Simulation summary

At the r2SCAN+rVV10 on rescaled r2SCAN geometries level, Cl trapped at a vacancy of Rh in RhSi (space group Pnma) (Cl next to 4 Si and 1 Rh, including the vacancy's formation, Cl taken from Cl2 gas, removed Rh referred to the pure element) (remark: not checked against measurements) shows a solution energy E_sol excluding zero-point energy of 4.05 eV and an energy of dissolution (r2SCAN ZPVE included) of 4.08 eV.
According to harmonic transition-state theory on r2SCAN+rVV10//rev-vdW-DF2, the reaction Ni(EtCp)2* → Ni(EtCp)* + (EtCp)* on Ni/Si-terminated NiSi(111) precovered with 2.6 N(CH3)2 per nm² (in-plane cell area 1.54 nm²) (remark: the same calculation in rev-vdW-DF2 missed its lab check on clean surfaces' barriers; a lower path may have been missed; any barrier to entering the layer is left out; only an estimate, as no saddle converged; may be too fast, as any rise to the separated fragments isn't counted) has a log10(sr) at 300 °C, with sr the reactive sticking coefficient without blocking by the layer of -6.6.